Formula & Space group & System & Functional & Remark & Surface energy [J/m2] & experiment \\
\hline
2H-AlN & - & (10$\bar{1}$0)-oriented surface, film 10.8 angstroms in thickness & MACE-MPA-0+D3(BJ) (machine-learned potential) & - & 2.48 & - \\
fcc Co & - & (111)-oriented surface, film 4.0 angstroms in thickness & DFT-PBE & doubtful: it includes the strain energy of another functional's geometry & 2.19 & Co (Fm-3m): mean surface energy = 1.95 J/m² (solid-vapour, near melting point) \\
SrFe2As2 & I4/mmm & (101) surface, 7.5 Å film & DFT-PBE & doubtful & 1.16 & - \\
ZrTiVN3 & P3m1 & (11-20) surface, 7.6 Å film & DFT-PBE & doubtful: it includes the strain energy of another functional's geometry & 2.40 & - \\
BAlAsSb & R3m & (11$\bar{2}$0)-oriented surface, film 3.8 angstroms in thickness & MACE-MPA-0 (machine-learned potential) & - & 0.52 & - \\
LaTaO4 & P2/c & (010) surface, 5.7 Å film & r²SCAN+D3(BJ)-ATM & - & 0.79 & - \\
karrooite (MgTi$_2$O$_5$) & Cmcm & (001)-oriented surface, film 10.1 angstroms in thickness & PET-OMAD-S (machine-learned potential) & - & 1.27 & - \\
wurtzite AlAs & P63mc & (10-10) surface, 6.9 Å film & DFT-PBE & doubtful: it includes the strain energy of another functional's geometry & 0.66 & - \\
Cd$_2$HgSTe$_2$ & Imm2 & (010)-oriented surface, film 8.9 angstroms in thickness & DFT-PBEsol & - & 0.25 & - \\
LiH & Fm-3m & (110) surface, 5.6 Å film & DFT-PBEsol & - & 0.78 & - \\
Na & P6$_3$/mmc & (0001)-oriented surface, film 6.2 angstroms in thickness & DFT-PBEsol & - & 0.21 & Na (bcc, Im-3m): mean surface energy = 0.273 J/m² (polycrystal, ultrasonic measurement) \\
V$_2$Al$_5$ & P4/mbm & (100)-oriented surface, film 13.4 angstroms in thickness & PET-OMat-S (machine-learned potential) & - & 1.89 & - \\
LiSi2N3 & Cmc21 & (110) surface, 9.2 Å film & revTPSS & doubtful: it includes the strain energy of another functional's geometry & 1.75 & - \\
Fe2CoNi & Pmmm & (110) surface, 4.0 Å film & MACE-MPA-0 (machine-learned potential) & - & 1.97 & - \\
Fe3CoPdNi & Cm & (010) surface, 7.2 Å film & DFT-r2SCAN & doubtful: it includes the strain energy of another functional's geometry & 2.26 & - \\
In$_2$GaP$_3$ & P3m1 & (11$\bar{2}$0)-oriented surface, film 4.1 angstroms in thickness & MACE-MPA-0+D3(BJ) (machine-learned potential) & - & 0.71 & - \\
PdNi$_2$ & P$\bar{3}$m1 & (11$\bar{2}$0)-oriented surface, film 6.6 angstroms in thickness & DFT-r2SCAN & doubtful: it includes the strain energy of another functional's geometry & 1.95 & - \\
Zn$_2$Al$_5$ & C2/m & (100)-oriented surface, film 9.4 angstroms in thickness & DFT-PBE & - & 0.80 & - \\
ordered PdGe$_{0.5}$Si$_{0.5}$ & Pmc2$_1$ & (010)-oriented surface, film 18.8 angstroms in thickness & PET-OMAD-S (machine-learned potential) & - & 1.65 & - \\
Y$_2$ScAlO$_6$ & R$\bar{3}$ & (11$\bar{2}$0)-oriented surface, film 8.2 angstroms in thickness & MACE-MPA-0 (machine-learned potential) & - & 1.04 & - \\
InBNP & R3m & (11$\bar{2}$0)-oriented surface, film 5.1 angstroms in thickness & DFT-PBE & - & 0.89 & - \\
CaCd2P2 & P-3m1 & (11-20) surface, 4.3 Å film & SevenNet-l3i5 (machine-learned potential) & - & 0.61 & - \\
rock-salt HfN & Fm-3m & (001) surface, 11.2 Å film & DFT-r2SCAN & - & 1.64 & - \\
scheelite-type AgReO$_4$ & - & (001)-oriented surface, film 5.7 angstroms in thickness & DFT-r2SCAN & - & 0.27 & - \\